We ran r2SCAN on W substituting for Al at the coincidence interface of RuAl(110) with Ti-terminated TiN(111) (one solute atom per 1.64 nm², with TiN strained 1.7% and -1.2% to fit a 13:21 surface-cell match at 11.3° rotation) (remark: not checked against measurements; an idealized interface, with no sites tried inside the TiN; the conductor would break within itself first) and found that its free-surface segregation energy from a substitutional site in bulk RuAl (negative if bound), solute on the RuAl fracture surface is -0.11 eV.